First-principles data

* TaW2Al (Fm-3m): BEEF-vdW softest optical mode frequency at q = 0 (negative if unstable) 107.6 1/cm